First-principles data

formula & space group & system & expt. & method & result \\
\hline
Cu2BiO4 & I41/a & - & - & vdW-DF-cx & density of states within about 0.4 eV of the Fermi energy 0.473 states/eV per atom; near-EF spin polarization 1.50 %; maximum local spin moment 0.021 μ_B \\
CuGaHfPd & F-43m & substitutional molybdenum impurity at the hafnium site (Mo(Hf)), 1-in-8 replacement & - & rev-vdW-DF2 & density of states within about 0.4 eV of the Fermi energy 0.326 states/eV per atom \\
CuAl2-type FeGe2 & - & - & ordered moment = 1 μB (for Fe, 4.2 K, approximate) & r²SCAN & density of states within about 0.4 eV of the Fermi energy 0.400 states/eV per atom; near-EF spin polarization -5.70 %; maximum local spin moment 2.007 μ_B \\
ZrCu2Ga & P63/mmc & - & - & GGA-PBEsol & density of states within about 0.4 eV of the Fermi energy 0.426 states/eV per atom \\
AlC2Nb2W & P3m1 & - & - & vdW-DF-C09 & density of states within about 0.4 eV of the Fermi energy 0.419 states/eV per atom \\
Ba3KNb4O12 & P4/mmm & neutral interstitial niobium (Nb(i)), calculated in a cell of 40 atoms & - & GGA-PBEsol & density of states within about 0.4 eV of the Fermi energy 0.283 states/eV per atom \\
Mg2Pt9Ag & P4/mmm & - & - & GGA-PBEsol & density of states within about 0.4 eV of the Fermi energy 0.758 states/eV per atom \\
Pt2Se8SnTi & P3m1 & substitutional antimony impurity at the tin site (Sb(Sn)), 1-in-4 replacement & - & optB88-vdW & density of states within about 0.4 eV of the Fermi energy 0.309 states/eV per atom \\